DFT results

- rhombohedral La2Ga2As (lanthanum gallium arsenide) (R-3m, #166): r2SCAN+rVV10 magnetization M 0.00 μ_B/atom
- FeTi6TaO16 (C2/m): r2SCAN+U modulus of elasticity in shear 116 GPa, Young's modulus 298 GPa
- cubic CoSn3F3 (cobalt tin fluoride) (Pm-3m, #221): r2SCAN+rVV10 E_f -1.56 eV per atom
- rhombohedral Mg3TeO6 (R-3, #148), temperature: 300: Boltzmann equation in PET-MAD, on a structure that the potential relaxed and DFT didn't fractional contribution of the wave-like channel to κph at room temperature from the BTE using a machine-learning potential (MLP) 7.62 %, fraction of the scattering of heat-carrying phonons arising from four-phonon (4ph) processes at room temperature in a Boltzmann transport calculation with a machine learning interatomic potential (MLIP) 5.9 %, phonon MFP at 50% of cumulative κL at room temperature from the Boltzmann transport equation with an MLIP 36.9 nm, lattice thermal conductivity κa at room temperature (Boltzmann transport, ML potential) 8.23 W/(m·K), κph,b (300 K, MLIP + BTE) 8.23 W/(m·K), lattice thermal conductivity κL in the c direction at room temperature from the phonon BTE with a machine learning interatomic potential 7.49 W/(m·K)
- rhombohedral Ca3Al2C2O2 (R-3m, #166), (10-14) surface plane: DFT-r2SCAN specific surface energy 1.37 J m⁻²
- monoclinic CsHgAlTe3 (cesium mercury aluminum telluride) (C2/c, #15): DFT-r2SCAN mass density 5.28 g/cm³, energy above the lowest-energy combination of other phases 7 meV per atom, cohesive energy 2.67 eV per atom
- trigonal Al2Si7C7N2 (P3m1, #156): DD-r2SCANH computed E_gap 1.54 eV
- triclinic Li3ScTi4Co2Ni3Ge5 (P1, #1): DFT-HSE06 computed E_gap 1.18 eV